DFT results

According to transition-state theory on r2SCAN+rVV10, the reaction Ta-N + H2O → Ta-OH + H-N of one molecule with one Ta-N bond in a-Ta$_3$N$_5$ (one typical site with d(Ta–N) = 2.09 Å, CN(attacked Ta) = 5 N, CN(leaving N) = 4 Ta, ∠Ta–N–Ta = 97°, 99° and 148° to this bond) (remark: not checked against measurements; a learned potential made the glass; other bonds change too; may be several orders of magnitude too high; the search is unsure in glasses with a metal; the attacked bond doesn't fully break; no tunnelling or back reaction) has a log10 of the rate constant in s⁻¹ (once the molecule is beside the bond, 25 °C) of 0.7 and a log10 of the rate per bond in s⁻¹ (in equilibrium with the gas at 1 bar, 25 °C) of 0.5.

At the r2SCAN level, Cu solute at the Σ9(221)[1$\bar{1}$0] STGB in fcc Ir (solute coverage of one atom per 0.89 nm²) (remark: not checked against measurements) shows a free-surface segregation energy from a substitutional site in bulk Ir (negative if bound) (solute left where the cleavage finds it) of -0.47 eV.

According to LDA, AP-stacked bilayer PtSe$_2$ along the sliding path from AbC AcB to AbC BaC (at 2 GPa vertical pressure, sites listed from the bottom up, capitals for anions) (remark: the same calculation in r2SCAN+rVV10 missed its lab check) has a width of a shear domain wall (Frenkel-Kontorova model) of 2.00 nm.

At the r2SCAN level, a Ga atom (bonded to 4 O at 1.85 to 1.87 Å) (the lower in coupling of 2 such) in amorphous Ga-Zn oxide (Ga:Zn = 5:1) (defect-free, quenched sample 2) (remark: such values missed their lab check; a learned potential made the glass) shows a quadrupole coupling C_Q of ⁷¹Ga of 14.2 MHz and a field-gradient asymmetry η of 0.39.

According to PBEsol ΔSCF on r2SCAN+rVV10 geometries, a C atom (bonded to 2 H, O and C) of intact adsorbed SiMe3(OEt) on bare Ru(0001) (coverage 0.99 per nm²) (remark: its lab check passed, but had no case like this; at best metastable, as a reacted form is lower) has a core-level C 1s binding energy (from the Fermi level, calibrated to one measured line) of 286.15 eV.

According to LAK on r2SCAN geometries, an In atom (neighbours O at 2.07, 2.09, 2.12, 2.15, 2.33 and 2.39 Å; nearest metal In at 3.33 Å; 2.85 Å from the defect) at interstitial H (charge +1; as a hydroxyl; nearest metals In at 2.6 Å, In at 2.8 Å, In at 2.8 Å, In at 3.0 Å and Ga at 3.1 Å) in amorphous InGaZnO_x (In/Ga/Zn molar ratio 2/1/1) (remark: such values missed their lab check, which had only other elements; a learned potential made the glass) has a quadrupole coupling C_Q of ¹¹⁵In of 292 MHz and a field-gradient asymmetry η of 0.12.

At the r2SCAN+rVV10//rev-vdW-DF2 level, Ni(EtCp) adsorbed on Ni/Si-terminated NiSi(111) (remark: the same calculation in rev-vdW-DF2 missed its lab check) shows a formation energy (against Ni(s), CH4(g) and H2(g)) of 5.66 eV.

At the HISS level, an N dangling bond (backed by two Si) near the interface of Si3N4 on the polar faces of Al0.25Ga0.75N (3.3 Å into the amorphous Si3N4 from interface 1, the metal face, (0001), of Al0.25Ga0.75N against Si3N4) (remark: one site in one model; shallow levels aren't counted; the defect moves or rebonds away from this site) shows a stable charge with the Fermi level at the VBM of Al0.25Ga0.75N of 1 e and a stable charge with the Fermi level at the CBM of Al0.25Ga0.75N of -1 e.

According to a collision-limit estimate on ωB97M(2)//PBE0-D3(BJ), the gas-phase reaction VO(OiPr)3 → VO(OiPr)2 + OiPr (remark: not checked against measurements) has a log10 of an upper bound on the high-pressure rate constant in s⁻¹ (200 °C) of -20.7, a log10 of an upper bound on the high-pressure rate constant in s⁻¹ (300 °C) of -13.2 and a log10 of an upper bound on the high-pressure rate constant in s⁻¹ (400 °C) of -7.9.

At the B3LYP-D4/C-PCM level, the first transition state in the aqueous cleavage of the Si-N bond of Si(NH2)3-NHSiH3 (a cluster model of silicon nitride) by H3PO4 with H3O⁺ (3 further explicit waters, etchant at 1 mol/L, its parts already together, associative path; at this point: Si-O forms) shows a Si-N distance (bond to the leaving group) of 1.685 Å, a magnitude of the imaginary frequency of 90 cm-1, a Si-O distance (forming bond) of 2.400 Å and an angle between the forming bond and the bond to the leaving group of 78 degrees.

According to HSE06 ΔSCF, an Al atom (bonded to 5 O at 1.82 to 1.97 Å; 1.6 Å from the defect's centre; 0.1 Å into the amorphous ZrO2 from the interface) at an O vacancy (charge +1; spin moment 1 μB; 1.7 Å into the amorphous ZrO2 from the interface) in a stack of a-ZrO$_2$/a-Al$_2$O$_3$ stack (remark: atoms' shifts narrowly missed their lab check; one small model of the interface; the mean of any spin-split line; includes a wider rearrangement of the stack; the carrier is trapped on other atoms nearby; the frozen core made Al's shifts 12% off in test molecules; includes this model's interface dipole) has a core-level Al 2p binding-energy shift (relative to the mean line inside the amorphous Al2O3 without the defect) of 0.43 eV.

At the r2SCAN+rVV10 level, a C atom (in C4H9S; bonded to 3 H and C) of reacted BuSH (split into C4H9S (on Co) and H (on Co)) on pristine cobalt (0001) substrate (surface coverage 1.19 nm⁻²) (remark: other products may be lower) shows a shortest bond length C-H of 1.09 Å, a longest bond length C-H of 1.10 Å, a bond length C-C of 1.52 Å and a height above the adsorbate-free surface's top heavy atom of 3.7 Å.

At the LAK on r2SCAN geometries level, a Zn atom (bonded to 4 O; 3.73 Å from the defect) at an O vacancy (charge 0; the missing O was bonded to 2 In and 1 Ga; nearest metals In at 2.4 Å, In at 2.5 Å, Ga at 3.1 Å, Ga at 3.4 Å and In at 3.5 Å) in InGaZnO$_4$ (amorphous, low density, 5.24 g/cm³) (remark: such values missed their lab check; a learned potential made the glass) shows a quadrupole coupling C_Q of ⁶⁷Zn of 30.0 MHz.

At the RPBE//rev-vdW-DF2 level, the reaction MoNF5* → MoNF4* + F* on Mo/N-terminated β-Mo2N(001) shows an activation barrier from the adsorbed reactant of 0.54 eV.

According to ωB97M-V//r2SCAN+rVV10, the reaction [C4H11O3Si]* + Ru(tmm)(CO)3 → [C4H11O3Si]Ru(tmm)(CO)2* + CO (Ru(tmm)(CO)3 = tricarbonyl(trimethylenemethane)ruthenium) at a full inhibitor layer of butyltrihydroxysilane (bound by Si(nBu)(OH)3 + NH2* → SiC4H11O3* + NH3; 3.4 per nm²), less one molecule per cell, on amorphous Si$_3$N$_4$ with 4.3×10¹⁴ cm⁻² NH$_2$ and 4.3×10¹⁴ cm⁻² NH (1.16 nm² periodic slab model) (remark: not checked against measurements; its edge-sharing tetrahedra may be unusually reactive; one patch of a glass that a learned potential made; the reference layer relaxed to a lower form; the slab has a lower form) has a transition-state energy (relative to the separated reactants) of 0.99 eV, an activation barrier (from the adsorbed state) of 1.79 eV, a reaction energy (from the separated reactants to the adsorbed products) of 0.59 eV and a reaction energy (from the separated reactants to the separated products) of 0.61 eV.

According to optB88-vdW//r2SCAN+rVV10, a full inhibitor layer of ethanol (bound by EtOH + OH* → C2H5O* + H2O) on OH-terminated amorphous Al$_2$O$_3$ (7.2 OH nm⁻²) (A = 1.11 nm², θ = 5.4 molecules nm⁻²) (remark: r2SCAN+rVV10 missed its lab check on layers' densities and losses; one patch of a glass that a learned potential made; the slab has a lower form) has a mean reaction energy per molecule of -0.14 eV and a reaction energy of putting back the most weakly held molecule of -0.01 eV.

According to ωB97M-V without VV10//ωB97X-D3(BJ), gaseous SnCl2(NMe2)2 (name: dichlorobis(dimethylamido)tin) has a dipole moment of 2.55 D.

At the ωB97M-V/SMD//B3LYP-D4 level, the wet-etch step in which aqueous H$_2$PO$_4$⁻ breaks the Hf-O bond of the HfO$_2$ cluster model Hf(OH)$_3$-OHf(OH)$_3$ (3 additional explicit H₂O, etchant at 1 mol L⁻¹, path starting with binding of the new group at the metal center) (remark: this method missed its lab check; includes the metal's uptake of water; the metal may hold too few waters; forms with a further bridge, which can be much lower, were left out) shows a Gibbs energy of the product complex relative to the separated reactants (25 °C) of -66.1 kJ/mol.

According to r2SCAN+rVV10, a neutral P atom on Ge's site in Ge(001)-(2×1):H (1.28 nm² simulation cell) (remark: this method missed its lab check) has a segregation energy from the ninth atomic layer to the sixth atomic layer (negative if favourable) of -0.02 eV and a segregation energy from the ninth atomic layer to the top atomic layer, with that site's H gone to the gas as ½ H2 (negative if favourable) of -0.84 eV.

According to LDA on r2SCAN+rVV10 geometries, an isolated slab with 12 metal-atom layers built from bulk P42/nmc Hf$_{0.5}$Zr$_{0.5}$O$_2$ in the (001) orientation (indices defined for lattice constants 3.6, 3.6, 5.2 Å, hafnium and zirconium occupying alternate planes, nothing adsorbed) (remark: not checked against measurements) has a surface energy (mean of both faces) of 1.70 J/m², an energy relative to the bulk monoclinic (P21/c) phase of 310.9 meV per cation, an energy of the crystal that it was cut from relative to the bulk monoclinic (P21/c) phase of 84.5 meV per cation and a magnitude of the difference between its faces' vacuum levels of 0.00 eV.

At the ωB97X-D3(BJ) level, the transition state of the gas-phase ligand exchange Co(acac)2 + AlH3 → CoH(acac) + AlH2(acac) (quartet path, step 2 of 2; acac: acetylacetonate) shows a Al-O distance (bond that the reaction forms) of 1.81 Å and a Al-O Mayer bond order (bond that the reaction forms) of 0.93.

According to r2SCAN+rVV10, (Mg, Si)-codoped w-AlN with Mg on 16.7% and Si on 16.7% of cation sites ((0001)-oriented film at 0% biaxial strain, single Al$_{32}$Mg$_8$Si$_8$N$_{48}$ special quasirandom structure) has a volume per cation site of 20.95 Å³, a c/a ratio of 1.599, a mean internal parameter u of 0.3819 and a mean in-plane stress (positive if tensile) of 0.0 GPa.

According to transition-state theory on r2SCAN+rVV10, the reaction O-H* + Ru(tmm)(CO)3 → O-Ru(CO)3(tmm·H)* (Ru(tmm)(CO)3 = tricarbonyl(trimethylenemethane)ruthenium) at a full inhibitor layer of acetic acid (bound by AcOH + OH* → C2H3O2* + H2O; 3.4 per nm²) on amorphous WO3 with 4.1 OH per nm² (a model of tungsten's native oxide) (1.46 nm² cell, gas at 10 Pa) (remark: not checked against measurements; an unconfirmed saddle; one patch of a glass that a learned potential made; with estimated vibrations) has a log10 of the prefactor of the reaction from the adsorbed state in s⁻¹ (250 °C) of 13.0 and a log10 of the rate constant of the reaction from the adsorbed state in s⁻¹ (250 °C) of 0.4.

According to LAK on r2SCAN geometries, an O atom (bonded to 3 In at 2.07 to 2.17 Å) in amorphous InGaZnO_x (In/Ga/Zn molar ratio 4/2/3) (defect-free quenched configuration #5) (remark: such values missed their lab check; a learned potential made the glass) has a quadrupole coupling C_Q of ¹⁷O of 4.16 MHz.